Simulation summary

We ran r2SCAN on the (110) facet of orthorhombic Li5BO4 (space group Pbca, No. 61) and found that its surface energy is 0.84 J/m². When the (001) facet of tetragonal AgHg2InTe4 (space group I-42m, No. 121) is calculated with r²SCAN+rVV10, the surface energy is 0.23 J/m². We ran r2SCAN on the (221) facet of cubic W3Al (space group Pm-3n, No. 223) and found that its surface energy is 3.39 J/m². We ran r2SCAN on the (101) surface of V5Rh3 (space group P-4m2) and found that its surface energy is 2.78 J/m². We ran PBEsol on the (01-14) facet of trigonal Fe2Pd3CuAl6 (space group P-3m1, No. 164) and found that its surface energy is 1.69 J/m². We ran r2SCAN on the (01-12) facet of trigonal Co2Fe4O9 (space group P-3c1, No. 165) and found that its surface energy is 1.31 J/m². We ran r2SCAN on the (100) surface of Ti5Mn8 (space group Cm) and found that its surface energy is 2.16 J/m². When the (101) facet of tetragonal Fe4NiPd3 (space group I4/mmm, No. 139) is calculated with r2SCAN, the surface energy is 1.87 J/m². When the (001) surface of SmMo2Fe10 (space group Immm) is calculated with r2SCAN, the surface energy is 2.39 J/m². We ran r2SCAN on the (100) facet of cubic PtGe (space group P213, No. 198) and found that its surface energy is 0.48 J/m². We ran r2SCAN on the (0001) facet of 2D layered perovskite Cs3Sb2I9 and found that its surface energy is 0.05 J/m². When the (31-1) facet of monoclinic Na2OsVO6 (space group C2/m, No. 12) is calculated with r2SCAN (remark: perhaps lowered by a distortion), the surface energy is 0.96 J/m². When the (10-11) facet of trigonal PbGe2O6 (space group P321, No. 150) is calculated with r2SCAN, the surface energy is 1.28 J/m². We ran r2SCAN on the (01-15) facet of rhombohedral Li6LaAs3 (space group R-3m, No. 166) and found that its surface energy is 0.76 J/m². When the (10-10) facet of hexagonal NbNiSi (space group P-62m, No. 189) (without spin polarization) is calculated with r2SCAN, the surface energy is 2.51 J/m². When the (010) facet of orthorhombic SbF3 (space group Ama2, No. 40) is calculated with r2SCAN, the surface energy is 0.16 J/m².